Computed values

1. MgSn2O5 (space group Cmc21): DFT-PBEsol enthalpy of formation -1.95 eV atom⁻¹
2. Mg8Si3GeO16 (space group Pm): OFR2 (remark: doubtful: it includes the strain energy of another functional's geometry) enthalpy of formation -2.74 eV atom⁻¹
3. Sc<sub>2</sub>Te<sub>3</sub> (scandium(III) telluride) (space group Immm): hybrid DFT (HSE06) enthalpy of formation -1.43 eV atom⁻¹
4. Ti<sub>2</sub>Co<sub>3</sub>NiSi<sub>2</sub>Ge<sub>2</sub> (space group C2): hybrid DFT (HSE06) enthalpy of formation -0.32 eV atom⁻¹
5. Ir<sub>4</sub>Sb<sub>4</sub>Se<sub>3</sub>S (space group R3): hybrid DFT (HSE06) enthalpy of formation -0.67 eV atom⁻¹
6. TaSe<sub>2</sub>H (space group R3m), nanosheet, 1 monolayer: PET-OMat-S (machine-learned potential) (remark: doubtful: it includes the strain energy of another functional's geometry) enthalpy of formation -0.75 eV atom⁻¹
7. 1T'-tantalum ditelluride (space group C2/m): HSE06+D3(BJ) enthalpy of formation -0.48 eV atom⁻¹
8. Pu<sub>2</sub>Zn<sub>3</sub>Ga (space group R-3m): DFT (LDA) (remark: doubtful: it includes the strain energy of another functional's geometry) enthalpy of formation -0.29 eV atom⁻¹
9. Ta<sub>2</sub>WMo<sub>6</sub> (space group C2/m): PET-OMAD-S (machine-learned potential) enthalpy of formation -0.08 eV atom⁻¹
10. MnPd<sub>4</sub>Zn<sub>3</sub> (space group Pmmm): DFT (LDA) (remark: doubtful: it includes the strain energy of another functional's geometry) enthalpy of formation -0.39 eV atom⁻¹
11. Sc8RuCu2 (space group C2/m): DFT (r2SCAN) enthalpy of formation -0.29 eV atom⁻¹
12. V<sub>3</sub>C<sub>2</sub> (space group Cmcm): hybrid DFT (HSE06) (remark: doubtful: it includes the strain energy of another functional's geometry) enthalpy of formation -0.67 eV atom⁻¹
13. InSnCrF<sub>6</sub> (space group P3), nanosheet, 1 monolayer: MS1 (remark: doubtful: it includes the strain energy of another functional's geometry) enthalpy of formation -2.30 eV atom⁻¹
14. Cd2Mg3HgZn2S8 (space group C2): DFT-PBEsol enthalpy of formation -0.90 eV atom⁻¹
15. CsBi2F7 (space group Cmmm): DFT (r2SCAN) enthalpy of formation -2.70 eV atom⁻¹
16. CaCu<sub>3</sub>Si<sub>2</sub>Ge<sub>2</sub>O<sub>12</sub> (space group C2/m): DFT-PBEsol enthalpy of formation -1.79 eV atom⁻¹
17. Ag<sub>4</sub>Co<sub>3</sub>IrTe<sub>8</sub> (space group R-3m): DFT-PBEsol enthalpy of formation -0.02 eV atom⁻¹
18. Zr<sub>3</sub>Ti<sub>2</sub>NbSn<sub>2</sub>Pb (space group Amm2): DFT-PBEsol enthalpy of formation -0.35 eV atom⁻¹
19. VSn<sub>2</sub>S<sub>5</sub>Se (space group Cm): r2SCAN+D3(BJ) (remark: doubtful: it includes the strain energy of another functional's geometry) enthalpy of formation -0.62 eV atom⁻¹
20. YIr<sub>2</sub>GaSi (space group P4/nmm): OFR2 (remark: doubtful: it includes the strain energy of another functional's geometry) enthalpy of formation -0.99 eV atom⁻¹
21. ScZrPtPd (space group F-43m): r2SCAN-L (remark: doubtful: it includes the strain energy of another functional's geometry) enthalpy of formation -0.90 eV atom⁻¹
22. BaSrLa<sub>8</sub>Mg<sub>2</sub> (space group I4/mmm): SevenNet-l3i5 (machine-learned potential) enthalpy of formation 0.02 eV atom⁻¹
23. PbCdSn2Te4 (space group C2/m): N12 (remark: doubtful: it includes the strain energy of another functional's geometry) enthalpy of formation -0.25 eV atom⁻¹
24. CsRbNa<sub>4</sub>AsP (space group C2): r2SCAN+D3(BJ) (remark: doubtful: it includes the strain energy of another functional's geometry) enthalpy of formation -0.47 eV atom⁻¹
25. Sr<sub>5</sub>SnSe<sub>6</sub> (space group C2/m): hybrid DFT (HSE06) (remark: doubtful: it includes the strain energy of another functional's geometry) enthalpy of formation -1.94 eV atom⁻¹
26. AgCu<sub>2</sub>Zn<sub>3</sub> (space group P4/mmm): r2SCAN+SOC enthalpy of formation -0.08 eV atom⁻¹
27. V<sub>2</sub>IrCo<sub>2</sub> (space group P4/mbm): PET-OMat-S (machine-learned potential) enthalpy of formation -0.24 eV atom⁻¹
28. La<sub>2</sub>PbO<sub>5</sub> (space group Pbam): hybrid DFT (HSE06) enthalpy of formation -2.50 eV atom⁻¹
29. Rb<sub>2</sub>LiCrBr<sub>6</sub> (space group P-3m1): MS1 (remark: doubtful: it includes the strain energy of another functional's geometry) enthalpy of formation -1.57 eV atom⁻¹
30. MgHgZn<sub>2</sub>S<sub>4</sub> (space group R3m): DFT (LDA) (remark: doubtful: it includes the strain energy of another functional's geometry) enthalpy of formation -0.83 eV atom⁻¹
31. perovskite cadmium metastannate: DFT-PBEsol enthalpy of formation -1.51 eV atom⁻¹
32. ordered Ta<sub>0.375</sub>Nb<sub>0.625</sub> (space group P4/mmm): DFT (r2SCAN) enthalpy of formation 0.00 eV atom⁻¹